Calculated properties

DFT (r2SCAN) gives KCa2(HPO4)(H2PO4)3·2H2O (P1) a refractive index n for polarisation along θ = 65° from z, φ = −108° from x of 1.533, a refractive index n for polarisation along θ = 45° from z, φ = 134° from x of 1.545 and a refractive index n for polarisation along θ = 55° from z, φ = 1° from x of 1.556.

DFT (r2SCAN) gives Zn2SeS (P3m1) an ordinary index of refraction no (E ⊥ c) of 2.408 and an index of refraction for c-polarized light of 2.429.

r²SCAN and r²SCAN+rVV10 predicts that ZnMgSe2 (R3m) has an ordinary index of refraction no (E ⊥ c) of 2.308 and an index of refraction for c-polarized light of 2.265.

r²SCAN and r²SCAN+rVV10 gives Au2SrSiSe4 (I222) a refractive index na (E ∥ a) of 2.803, a refractive index nb (E ∥ b) of 2.432 and an index of refraction for c-polarized light of 2.627.

DFT (r2SCAN) gives struvite-type RbMgAsO4·6H2O a refractive index na (E ∥ a) of 1.526, a refractive index nb (E ∥ b) of 1.527 and an index of refraction for c-polarized light of 1.527.

r²SCAN and r²SCAN+rVV10 gives ZnTe (P63mc) an ordinary index of refraction no (E ⊥ c) of 2.788 and an index of refraction for c-polarized light of 2.793. In experiments on ZnTe (F-43m), the refractive index is 2.79 (at 1064 nm). In experiments on ZnTe (cubic, point group -43m, F-43m), the refractive index is 3.06 (single crystal, at 589 nm).

DFT (r2SCAN) gives Bi4Ba8O17 (Cm) a refractive index n for polarisation along θ = 87° from z, φ = 180° from x of 2.195, a refractive index nb (E ∥ b) of 2.209 and a refractive index n for polarisation along θ = 3° from z, φ = 0° from x of 2.298.

DFT (r2SCAN) predicts that Zn2MoO7Te (P21) has a refractive index n for polarisation along θ = 53° from z, φ = 180° from x of 1.930, a refractive index nb (E ∥ b) of 1.933 and a refractive index n for polarisation along θ = 37° from z, φ = 0° from x of 2.001.

DFT (r2SCAN) predicts that InZn2AgS4 (I-42m) has an ordinary index of refraction no (E ⊥ c) of 2.440 and an index of refraction for c-polarized light of 2.464.

DFT (r2SCAN) predicts that MoW3Se4S4 (P-6m2) has an ordinary index of refraction no (E ⊥ c) of 3.790 and an index of refraction for c-polarized light of 2.446.

DFT (r2SCAN) gives SiC (P63mc) an ordinary index of refraction no (E ⊥ c) of 2.557 and an index of refraction for c-polarized light of 2.599. In the lab, SiC (4H, P63mc) shows a refractive index of 2.6588 (at 589 nm, in the basal plane, prism). In the lab, SiC (moissanite, P63mc) shows a refractive index of 2.654 (single crystal, at 755 nm, along c).

r²SCAN and r²SCAN+rVV10 gives K3SbS4 (Cmc21) a refractive index na (E ∥ a) of 1.934, a refractive index nb (E ∥ b) of 1.916 and an index of refraction for c-polarized light of 1.927.

DFT (r2SCAN) predicts that Al3O7P (R3m) has an ordinary index of refraction no (E ⊥ c) of 1.669 and an index of refraction for c-polarized light of 1.660.

DFT (r2SCAN) gives AlAg2BS4 (I-4) an ordinary index of refraction no (E ⊥ c) of 2.493 and an index of refraction for c-polarized light of 2.395.

DFT (r2SCAN) gives MoCu3O3F3 (R3) an ordinary index of refraction no (E ⊥ c) of 3.338 and an index of refraction for c-polarized light of 2.388.

r²SCAN and r²SCAN+rVV10 gives WTe2 (P-6m2) an ordinary index of refraction no (E ⊥ c) of 4.119 and an index of refraction for c-polarized light of 2.583.

r²SCAN and r²SCAN+rVV10 gives Zn2GeTe4 (I-42m) an ordinary index of refraction no (E ⊥ c) of 3.066 and an index of refraction for c-polarized light of 3.138.

DFT (r2SCAN) gives TiLaO2N (I212121) a refractive index na (E ∥ a) of 2.704, a refractive index nb (E ∥ b) of 3.028 and an index of refraction for c-polarized light of 2.579.

DFT (r2SCAN) predicts that alpha-AlBaF5 has a refractive index na (E ∥ a) of 1.479, a refractive index nb (E ∥ b) of 1.489 and an index of refraction for c-polarized light of 1.494.

DFT (r2SCAN) gives (H3O)Al(H5O2)F5·2H2O (Pc) a refractive index nb (E ∥ b) of 1.400, a refractive index n for polarisation along θ = 78° from z, φ = 0° from x of 1.420 and a refractive index n for polarisation along θ = 12° from z, φ = 180° from x of 1.442.

DFT (r2SCAN) gives TaIrO4 (I41md) an ordinary index of refraction no (E ⊥ c) of 2.784 and an index of refraction for c-polarized light of 2.804.

DFT (r2SCAN) predicts that Mg2SiO4 (Cmc21) has a refractive index na (E ∥ a) of 1.778, a refractive index nb (E ∥ b) of 1.749 and an index of refraction for c-polarized light of 1.742. When Mg2SiO4 (forsterite) is measured, the refractive index is 1.67 (at 589 nm, single value for birefringent crystal). When Mg2SiO4 (olivine) is measured, the refractive index is 1.651 (at 589 nm, mean index).

DFT (r2SCAN) gives Sn2BeMgP4 (I-4) an ordinary index of refraction no (E ⊥ c) of 3.030 and an index of refraction for c-polarized light of 3.037.

DFT (r2SCAN) gives Li2ZnGeS4 (Pc) a refractive index for light polarized along z of 2.107, a refractive index nb (E ∥ b) of 2.155 and a refractive index na (E ∥ a) of 2.156.

DFT (r2SCAN) predicts that BeZnSe2 (Pmc21) has a refractive index na (E ∥ a) of 2.417, a refractive index nb (E ∥ b) of 2.440 and an index of refraction for c-polarized light of 2.456.

DFT (r2SCAN) predicts that SeO2 (Cc) has a refractive index n for polarisation along θ = 41° from z, φ = 180° from x of 1.747, a refractive index nb (E ∥ b) of 1.914 and a refractive index n for polarisation along θ = 49° from z, φ = 0° from x of 1.951. Measurements on SeO2 (P42/mbc) find a refractive index of 1.76 (at 589 nm, in the basal plane).

DFT (r2SCAN) gives Ag5SbS4 (Cmc21) a refractive index na (E ∥ a) of 3.006, a refractive index nb (E ∥ b) of 2.927 and an index of refraction for c-polarized light of 2.919.

DFT (r2SCAN) gives KF·2H2O (Pmc21) a refractive index na (E ∥ a) of 1.381, a refractive index nb (E ∥ b) of 1.374 and an index of refraction for c-polarized light of 1.387. In the lab, it shows a refractive index of 1.352 (at 589 nm).

DFT (r2SCAN) predicts that w-BN has an ordinary index of refraction no (E ⊥ c) of 2.100 and an index of refraction for c-polarized light of 2.136. Experimentally, BN (hexagonal (h-BN), P63/mmc) has a refractive index of 2.1 (in the basal plane). Experimentally, BN (phase not stated) has a refractive index of 2.05 (along c, at 540-3540 GHz).

r²SCAN and r²SCAN+rVV10 gives Al2SbP (P-4m2) an ordinary index of refraction no (E ⊥ c) of 2.969 and an index of refraction for c-polarized light of 3.016.

DFT (r2SCAN) gives CaCu2GeS4 (I-42m) an ordinary index of refraction no (E ⊥ c) of 2.608 and an index of refraction for c-polarized light of 2.557.

DFT (r2SCAN) predicts that SrAg2SnS4 (I222) has a refractive index na (E ∥ a) of 2.614, a refractive index nb (E ∥ b) of 2.538 and an index of refraction for c-polarized light of 2.331.